First-principles data

* BaTiAs2O8 (space group P-3): M11-L (remark: doubtful) electron effective mass 2.89 m_e